With binary-encounter-Bethe (BEB) theory on G0W0 levels//ωB97X-D3(BJ), we obtain for gaseous GeH (name: germylidyne radical) (remark: not checked against measurements) an electron-impact ionization rate coefficient (Maxwellian electrons, kT = 2 eV) of 6.2e-16 m³/s, an electron-impact ionization rate coefficient (Maxwellian electrons, kT = 3 eV) of 3.3e-15 m³/s, an electron-impact ionization rate coefficient (Maxwellian electrons, kT = 5 eV) of 1.5e-14 m³/s and an electron-impact ionization rate coefficient (Maxwellian electrons, kT = 10 eV) of 5.3e-14 m³/s.

With optB88-vdW//rev-vdW-DF2, we obtain for AlH(acac)* → AlH* + acac* on the Al-terminated Ni2Al3(10-11) surface (acac: acetylacetonate) (remark: the same calculation in rev-vdW-DF2 missed its lab check) an activation barrier from the adsorbed reactant of 1.05 eV.

With rev-vdW-DF2//r2SCAN+rVV10, we obtain for the reaction AsHC(CH3)3* → AsH* + H* + CH2C(CH3)2(g) (β-hydride elimination; the group's β H atom goes to a surface P atom that is bonded to its site) at two bonded surface atoms (In-AsHC(CH3)3 and P-H) on otherwise adsorbate-free InP(110) surface (slab model with a 1.47 nm² lateral cell) (remark: not checked against measurements; a lower path may exist) an activation barrier of 2.48 eV and a reverse barrier (from the adsorbed products) of 1.08 eV.

Calculations on an O atom (bonded to 2 In and 2 Zn; 3.57 Å from the defect) at an O vacancy with one H 2.4 Å away (charge -1; as H on metal; the missing O was bonded to 2 In and 2 Zn; the metals nearest to the vacant site are In at 1.8 Å, Zn at 2.2 Å, In at 2.4 Å, Zn at 2.4 Å and Zn at 3.5 Å) in amorphous In-Zn oxide (In:Zn = 1:2) with r²SCAN (remark: not checked against measurements; a learned potential made the glass; it may ionize in a larger cell; metals trap two of the electrons, and in HSE06 such forms are almost never as stable as charge +1; without the cell's charged background, about 0.2 eV higher per unit of positive charge; with the core hole its sign may differ) yield an initial-state O 1s binding-energy shift (relative to its element's mean in the defect-free film) of 0.14 eV and an initial-state O 1s binding-energy shift (relative to the same atom without the defect) of -0.06 eV.